Formula & Symmetry & Case & Method & Remark & Result \\
\hline
ZrWGe₂Si₂ & #12 & under 2.5 GPa pressure & r²SCAN & - & average volume per atom 16 Å³/atom \\
intermetallic Pt₃Ag₅ & #65 & shear strain of +6.75% between the [100] and [010] directions & PBEsol & - & average DOS within approximately ±0.2 eV of the Fermi level 0.471 states/eV per atom; ΔE vs. the undeformed cell 14.44 meV/atom; shearing stress (τ) 4.471 GPa \\
Co4Cu3 & I4/mmm & on the lattice of Co4Pd3 & PBEsol & - & net magnetic moment μ 0.9 μ_B/atom \\
NbSi₃C₄ & #160 & - & HSE06 & doubtful: it includes the strain energy of another functional's geometry & formation energy -0.1 eV/atom \\
Sn₂P₃O₁₀ & #8 & - & BEEF-vdW & doubtful: it includes the strain energy of another functional's geometry & formation energy -1.9 eV/atom \\
TaMnSe₅ (tantalum manganese selenide) & #11 & - & LDA & not the ground state & average DOS within approximately ±0.4 eV of the Fermi level 0.403 states/eV per atom; spin polarization P close to the Fermi level 26.09 %; maximum local spin moment 3.438 μB \\
intermetallic Nb₃Ru₂Mo₃ & #71 & - & LDA & - & average DOS within approximately ±0.2 eV of the Fermi level 1.050 states/eV per atom \\
H₂Mn₂O₃ & #164 & lattice parameters set to H₂Zn₂O₃ values & HSE06 & - & net magnetic moment μ 1.4 μ_B/atom \\
CdGa₄Sb₄Se & #8 & - & B3LYP & - & calculated minimum direct band gap 0.915 eV \\
MgCr₂TaO₆ (magnesium chromium tantalum oxide) & #146 & lattice parameters set to MgV₂TaO₆ values & HSE06 & - & net magnetic moment μ 0.7 μ_B/atom \\
KC₂N₂I & #12 & - & r²SCAN & - & average volume per atom 25 Å³/atom \\
intermetallic Nb₈Au & #139 & biaxial ε∥ = +1%, (001) plane & r²SCAN & - & strain perpendicular to the (001) plane -1.061 % \\
intermetallic CsBaBi & #129 & under 3 GPa pressure & r²SCAN & - & calculated band gap Eg 1.1 eV \\
AgCuZnSiSe₄ & #82 & - & HSE06 & - & density 5.253 g/cm3; average nearest-neighbor distance ⟨dNN⟩ 2.382 Å; lattice constant a 5.600 Å; length of lattice vector c 11.71 Å; avg. NN distance at the Zn site (4 neighbors) 2.512 Å \\
Y3Sc3Al2N8 & R3m & - & r²SCAN & - & formation energy -1.8 eV/atom \\
SnGe₃Se₃Te & #6 & biaxial ε∥ = -1.2%, (001) plane & PBE0@PBE & - & calculated minimum direct band gap 1.665 eV \\